Calculated properties

DFT-HSE06 run on SiO2/Si(001) interface at a compressive biaxial strain of 1.5%, Si atom (bonded to 2 O at 1.65 Å and 2 Si at 2.31 to 2.37 Å; 0.7 Å into the amorphous SiO2 from the interface) in a stack (remark: one small model of the interface) finished: silicon partial atomic charge (IAO scheme, ground state) = 1.05 e
DFT-HSE06 run on SiO2 on 4H-SiC(11-20), Si atom (bonded to 2 O at 1.61 to 1.65 Å and 2 C at 1.89 to 2.10 Å; 1.4 Å from the defect's centre; 0.5 Å into the amorphous SiO2 from the interface) at an O vacancy (charge 0; 0.6 Å into the amorphous SiO2 from the interface) in a stack (remark: one small model of the interface) finished: silicon partial atomic charge (IAO scheme, ground state) = 1.49 e